DFT results

| compound | symmetry | system | method | remark | result |
|---|---|---|---|---|---|
| hexagonal zirconium nickel antimonide (Zr5NiSb3) | P63/mcm, #193 | Ni-site Co, 1 of 4 replaced | r2SCAN+rVV10 | - | ΔE_sub 0.7 eV |
| Co2Pt4Ni3 | C2/m | - | PBEsol | - | cell volume per atom 13 Å3/atom |
| hexagonal HfPo (11-20) | P63/mmc, #194 | 5.6 Å thick | r2SCAN+SOC | - | average DOS within approximately ±0.4 eV of the Fermi level 0.646 states/eV per atom |
| rhombohedral indium gallium aluminum nitride (In3Ga2AlN6) | R3, #146 | Ga-site Si (site 1 of 2), 1 of 4 replaced | HSE06 | doubtful: it includes the strain energy of another functional's geometry | ΔE_sub 0.1 eV |
| VTa2NbC4 | R3m | (11-20) surface, 4.6 Å film | HSE06 | doubtful: it includes the strain energy of another functional's geometry | surface energy σ 3.5 J/m2 |
| intermetallic Pt3Zn2 | - | (0001)-cut slab, film thickness ~11 Å, {111}-oriented with respect to the parent cubic axes | LDA+SOC | - | work function φ 5.4 eV |
| Ti2W2CN | I-4m2 | (100) surface, 8.4 Å film | optPBE-vdW | - | computed electronic band gap 0.0 eV |
| orthorhombic zirconium boride (Zr3B4) | Immm, #71 | (100) facet, 8.0 Å thick | r2SCAN | - | surface energy σ 2.9 J/m2 |
| ScAg2CoF7 | Imma | Ti substituting for Sc, 1 in 4 | PBEsol | not the ground state; doubtful: the moment doesn't fit the electron count, so bands are partly filled on this k-mesh | total magnetic moment per cell 11.26 Bohr magnetons; largest local spin magnetic moment μ_spin 2.516 Bohr magnetons |
| rhombohedral NiB2VO6 | R-3, #148 | Ni-site Au, 1 of 4 replaced | HSE12s | not the ground state | total magnetic moment per cell 9 Bohr magnetons; largest local spin magnetic moment μ_spin 1.818 Bohr magnetons |
| tetragonal titanium manganese oxide (TiMnO4) | I-4m2, #119 | - | PBEsol | - | largest local spin magnetic moment μ_spin 2.407 Bohr magnetons |
| tetragonal dititanium carbide | I41/amd, #141 | Ti-site Zn, 1 of 16 replaced | WC | doubtful: it includes the strain energy of another functional's geometry | ΔE_sub 2.2 eV |